DFT results

compound & case & theory & remark & ΔG‡ at 25 °C (maximum rise in G from the reactants or any prior minimum) [kJ/mol] & log10 of the Eyring rate constant per bond (s⁻¹) at 25 °C and 1 M etchant \\
\hline
Si–Si bond-breaking reaction of OH⁻ with Si(OH)₃-Si(OH)₃, a cluster model for silicon, in water & microsolvated by 3 extra waters, 1 mol/L etchant, associative route & ωB97M-V/C-PCM//B3LYP-D4 & this method missed its lab check; B3LYP-D4 and ωB97M-V disagree, so the saddle may be misplaced & 45.4 & 4.8 \\